First-principles data

We ran DFT-HSE06 on H interstitial in amorphous In-Ga-Zn-O (In:Ga:Zn = 2:1:3) (average of 3 sites, each surrounded by 1 In + 1 Zn) (remark: a learned potential made the glass; not checked against measurements; in r2SCAN it would probably ionise first at some sites) and found that its minimum single-hop migration barrier of H among metal sites, q = -1 is 0.63 eV.

We ran RPBE//r2SCAN+rVV10 on the reaction MeOH → OMe* + H* (dissociative adsorption) on Ru(0001), with a quarter layer of O in hcp hollows (2×2) (1.01 nm² cell) (remark: not checked against measurements) and found that its E_ads before reaction (negative = bound) is -0.25 eV, its overall reaction energy, from the separated reactants to the product is 0.49 eV and its energy of reaction from isolated reactants to product, at the best site identified is 0.05 eV.

When the gas-phase dissociation ZrCpBr⁻ → ZrCp + Br⁻ is calculated with ωB97M-V//ωB97X-D3(BJ) (remark: not checked against measurements; a ground state's spin is unsure), the dissociation energy at 0 K is 2.44 eV.

We ran r2SCAN ΔSCF on Hᵢ in 2H-WS₂ (No. 194) (2H polytype, at the measured lattice, charge +1, atom: S with 3 W at 2.40 to 2.44 Å, 2.4 Å from the defect) (remark: such values missed their lab check, which had only other elements) and found that its EB(S 2p) − EB(S 2p, perfect crystal) is 0.52 eV, its initial-state component of the sulfur 2p XPS chemical shift, referenced to the defect-free host is 0.58 eV and its final-state contribution to the S 2p core-level shift relative to the perfect crystal is -0.06 eV.

We ran HSE06 on r2SCAN geometries on InGaZnO4 (R3m) with Ta on 11.1% of the In sites (1.4×10²¹ cm⁻³) (crystal with Ga and Zn in separate layers, periodic array of neutral dopants, at the undoped r2SCAN lattice, no spin-orbit coupling) (remark: this method missed its lab check) and found that its calculated doped-minus-undoped band gap difference using the host-like band edges is -0.238 eV.

We ran r2SCAN+rVV10 on the etch step HCl(g) → Cl (on 1 Ga) + H (on 1 OH) (HCl splitting its H-Cl bond, starting over Ga and O) on hydroxylated β-Ga2O3(010), with 5.8 terminal OH and 5.8 bridging OH per nm² (in-plane cell area of 1.37 nm²) and found that its energy of the highest occupied state of the initial slab, referenced to vacuum is -6.92 eV, its position of the slab's lowest empty level prior to reaction, with the vacuum level set to zero is -3.52 eV and its change in outward dipole moment per cell from the initial surface to the adsorbed products is -0.08 e Å.

When one NO molecule in densified glassy SiO₂ (at rest in the lowest-energy site of one cell, centered 2.51 Å from the nearest atom of the pristine glass, shortest contact N–O 2.57 Å) is calculated with r2SCAN+rVV10 (remark: the glass is a bond-switching model; the search can miss sites where the gas takes an electron or reacts), the highest harmonic frequency of the guest (host atoms fixed) is 1960 cm⁻¹, the 2nd highest harmonic frequency of the guest (host atoms fixed) is 260 cm⁻¹, the harmonic vibrational frequency of the guest's 3rd highest mode with the glass atoms frozen is 220 cm⁻¹, the guest harm. vib. freq. (4th highest, glass fixed) is 180 cm⁻¹, the guest harm. vib. freq. (5th highest, glass fixed) is 90 cm⁻¹ and the guest harm. vib. freq. (6th highest, glass fixed) is 90 cm⁻¹.

When Al_{In} in InN (atoms exchanged with reservoirs of the pure elements) is calculated with rev-vdW-DF2 with HSE06 band edges (remark: an unsure finite-size correction; not checked against measurements), the defect formation energy at mid-gap is -2.82 eV and the most stable charge state with the Fermi level at midgap is 0.00 e.